r2SCAN run on KRbCd2Ir2Cl12 (C2) finished: shortest Rb nearest-neighbour distance = 3.216 angstrom, longest Rb–neighbour distance in the first coordination sphere = 3.230 angstrom